DFT results

AlN, C substitutional on N adjacent to a Ti substitutional on Al (CN–TiAl), charge -1, spin 1/2, about Cs symmetry, nucleus: N with 3 Al at 1.85 to 1.86 Å and 1 Ti at 2.10 Å, 2.1 Å from the atom with the most spin by hybrid DFT (HSE06) -> isotropic hyperfine parameter A_iso of ¹⁴N -3.31 MHz, ¹⁴N anisotropic hyperfine constant b (A∥ = a + 2b) 1.43 MHz, ¹⁴N nuclear quadrupole coupling constant 0.37 MHz, electric field gradient asymmetry parameter 0.66, site spin magnetisation (Voronoi-cell integration) 0.037 electrons, integrated s spin density inside the atomic PAW sphere -0.001 electrons